| Formula | System | Method | Remark | Shortest Ru–C bond [Å] | Longest Ru-C bond distance [Å] | Closest Ru–Mo contact distance to the surface [Å] | Longest Ru–Mo bond length to the surface [Å] | Height relative to the topmost heavy atom of the surface before adsorption [Å] |
|---|---|---|---|---|---|---|---|---|
| bare Mo(110) | Ru atom (in C8H10O2Ru; bonded to 6 C, and to 2 Mo of the surface) of reacted tricarbonyl(2,3-dimethylbutadiene)ruthenium (split into C8H10O2Ru (on Mo) and CO (on Mo)), coverage 0.89 per nm² | r2SCAN+rVV10 | other products may be lower | 2.06 | 2.25 | 2.53 | 2.75 | 2.1 |